We ran r²SCAN on BiPtSe in P213 and found that its plasma energy is 3.4 eV, its root mean square Fermi speed is 0.46 ×10⁶ m/s, its states of both spins at Fermi level is 0.48 per eV per atom, its electron phonon coupling lambda is 0.47, its transport electron phonon coupling is 0.47 and its phonon energy below which half of the transport coupling lies is 12 meV. We ran r²SCAN on D0a MoNi3 and found that its plasma energy is 3.9 eV, its root mean square Fermi speed is 0.29 ×10⁶ m/s, its coupling weighted logarithmic mean phonon energy is 22 meV, its coupling weighted root mean square phonon energy is 24 meV, its lambda times mean square phonon energy is 190 meV² and its phonon energy below which half of lambda lies is 23 meV. When Y3NiAl3Ge2 in P-62m is calculated with r²SCAN, the plasma energy is 3.2 eV, the root mean square Fermi speed is 0.42 ×10⁶ m/s, the states of both spins at Fermi level is 0.42 per eV per atom, the electron phonon coupling lambda is 0.40, the transport electron phonon coupling is 0.40 and the phonon energy below which half of the transport coupling lies is 21 meV. We ran r²SCAN on In3SbTe2 in Immm and found that its plasma energy (a) is 5.7 eV, its plasma energy (b) is 6.1 eV and its plasma energy (c) is 5.3 eV.